Simulation summary

Calculations on Si substituting for P in Al8PAs6Sb (Pmm2) (1 in 4) with DFT (r2SCAN) (remark: doubtful) yield an energy of substitution of 2.52 eV. Calculations on Sr substituting for Ba (site 2 of 2) in Ba2BiNbO6 (C2/c) (1 in 8) with hybrid DFT (HSE06) yield an energy of substitution of -0.10 eV. Calculations on the point defect Tl_{In} (site 3 of 3) in monoclinic Sr2AuIn3 intermetallic (No. 8) (1 in 12) with mBEEF (remark: doubtful: it includes the strain energy of another functional's geometry) yield an energy of substitution of 0.23 eV. Calculations on the point defect Sb_{Co} in cubic Mn2CoAl intermetallic (No. 216) (1 in 8) with SevenNet-l3i5 (machine-learned potential) yield an energy of substitution of 2.18 eV. Calculations on the point defect Mo_{V} in tetragonal barium vanadium phosphide (BaV2P2) (No. 139) (1 in 10) with DFT (LDA) (remark: doubtful: it includes the strain energy of another functional's geometry) yield an energy of substitution of 0.33 eV. Calculations on Mn substituting for Ti in Heusler TiCo2Al (Fm-3m) (1 in 8) with MACE-MPA-0 (machine-learned potential) yield an energy of substitution of 1.01 eV. With r²SCAN+rVV10+SOC, we obtain for the point defect Al_{Ge} in orthorhombic Cd2GeAs4 (No. 62) (1 in 4) (remark: doubtful: it includes the strain energy of another functional's geometry) an energy of substitution of -0.42 eV. Calculations on the point defect Ba_{La} (site 4 of 4) in monoclinic La4Au3Ag intermetallic (No. 6) (1 in 16) with DFT-PBEsol yield an energy of substitution of 0.46 eV. With BEEF-vdW, we obtain for the point defect Cd_{Sn} (5-fold site) in orthorhombic Ba2Ag4InSn3 intermetallic (No. 21) (1 in 9) (remark: doubtful: it includes the strain energy of another functional's geometry) an energy of substitution of 0.32 eV. With DFT (r2SCAN), we obtain for the point defect Cd_{Hg} (site 2 of 2) in trigonal Zn4Hg2S3Se3 (No. 156) (1 in 8) an energy of substitution of -1.17 eV. With MACE-MPA-0 (machine-learned potential), we obtain for the point defect Pb_{Ga} (site 1 of 6) in rhombohedral indium gallium phosphide (InGa6P7) (No. 160) (1 in 18) an energy of substitution of 1.94 eV. With hybrid DFT (HSE06), we obtain for the point defect Hf_{Nb} (14-fold site) in orthorhombic niobium nitride (Nb3N) (No. 62) (1 in 24) an energy of substitution of -0.16 eV. Calculations on In substituting for Y (site 3 of 3) in Y5ScN6 (C2/m) (1 in 15) with DFT-PBEsol yield an energy of substitution of 4.07 eV. Calculations on the point defect B_{P} (3-fold site) in trigonal barium copper phosphide (Ba3Cu4P4) (No. 164) (1 in 12) with MACE-MPA-0 (machine-learned potential) yield an energy of substitution of 3.30 eV. Calculations on the point defect Ag_{Pd} in trigonal Rh2Pd intermetallic (No. 164) (1 in 9) with DFT (r2SCAN) yield an energy of substitution of 0.41 eV. With rVV10, we obtain for the point defect Hf_{Nb} in A15 SnNb3 (No. 223) (1 in 24) (remark: doubtful: it includes the strain energy of another functional's geometry) an energy of substitution of 0.07 eV. Calculations on the point defect Zr_{Sb} (next to 6 Se) in rhombohedral Sb2Se2Te (No. 160) (1 in 14) with hybrid DFT (HSE06) (remark: doubtful: it includes the strain energy of another functional's geometry) yield an energy of substitution of -2.96 eV. Calculations on the point defect Si_{Ge} (site 4 of 12) in monoclinic tin germanide (SnGe3) (No. 8) (1 in 36) with DFT (r2SCAN) yield an energy of substitution of 0.13 eV. With DFT (r2SCAN), we obtain for the point defect Au_{Rh} (site 1 of 2) in orthorhombic NbRh intermetallic (No. 51) (1 in 12) an energy of substitution of 0.65 eV. Calculations on the point defect Bi_{Se} (next to 3 Ti) in trigonal MoTiSe2Te2 (No. 156) (1 in 8) with rev-vdW-DF2 yield an energy of substitution of 2.23 eV. With DFT (r2SCAN), we obtain for Te substituting for B in CuBS2 (I-42d) (1 in 8) an energy of substitution of 4.19 eV. With OFR2, we obtain for the point defect Pb_{Ag} in monoclinic Ag2GeS3 (No. 8) (1 in 12) (remark: doubtful: it includes the strain energy of another functional's geometry) an energy of substitution of 0.24 eV. Calculations on the point defect S_{N} in orthorhombic AlGaNP (No. 26) (1 in 8) with MACE-MPA-0 (machine-learned potential) yield an energy of substitution of -0.12 eV. With DFT-PBEsol, we obtain for Pt substituting for Ni in Cr2NiB2 (Immm) (1 in 7) an energy of substitution of 1.27 eV.